Computed values

Q: What does PBEsol give for Sc4GeTe3 (space group Cmmm, no. 65)?
A: The formation energy is -1.2 eV per atom.

Q: What does HSEsol give for Ga4SnSe8 (space group R3m)?
A: The formation energy is -0.5 eV per atom.

Task: estimate the r2SCAN result for Sr3AlAs3 (space group Cmce).
Answer: formation energy -1.3 eV per atom

Q: What does r2SCAN give for cesium gold silicide (Cs3AuSi4) (space group Pmmn, no. 59)?
A: The formation energy is -0.2 eV per atom.

Q: What does r2SCAN+rVV10 give for Pb3CdSe4 (space group Pm-3m)?
A: The formation energy is -0.6 eV per atom.

Q: What does r2SCAN give for strontium copper niobium oxide (Sr3CuNb2O9) (space group C2/m, no. 12)?
A: The formation energy is -2.9 eV per atom.

Task: estimate the r2SCAN+rVV10 result for zirconium pentatelluride (space group Cmcm, no. 63).
Answer: formation energy -0.6 eV per atom

Task: estimate the r2SCAN result for the Y-Ni-Rh compound Y4Ni3Rh (space group Pmm2, no. 25).
Answer: formation energy -0.5 eV per atom

Q: What does r2SCAN give for LiGa2AsSe2 (space group I-4m2, no. 119)?
A: The formation energy is -0.8 eV per atom.

Q: What does r2SCAN give for the Ta-Ga compound TaGa2 (space group Pnma, no. 62)?
A: The formation energy is -0.2 eV per atom.

Q: What does r2SCAN give for ordered Hf0.5Zr0.5TiP (space group Pmc2_1, no. 26)?
A: The formation energy is -1.2 eV per atom.

Q: What does r2SCAN give for B1 magnesium monosulfide?
A: The formation energy is -1.7 eV per atom.
In experiments on it, the formation enthalpy is -347 kJ/mol, or -1.8 eV/atom (298 K).